Calculated properties

Within DFT-r2SCAN, monoclinic CdZn2SeTe2 in Cm is found to have an average distance from the Se site to its 4 nearest neighbors of 2.540 Å.
Within DFT-PBEsol, monoclinic MgZn7Se8 in Pm is found to have an average distance from the Se site to its 4 nearest neighbors of 2.460 Å.
Within DFT-r2SCAN, monoclinic Mg2CdCaSe4 in Cm is found to have an average distance from the Se site to its 4 nearest neighbors of 2.666 Å.
monoclinic CdMn2ZnSe4 in Pm was studied in DFT-PBE (remark: not the ground state), where its average distance from the Se site to its 4 nearest neighbors equals 2.574 Å.
Within DFT (LDA), monoclinic Cd3ZnSe4 in Cm is found to have an average distance from the Se site to its 4 nearest neighbors of 2.563 Å.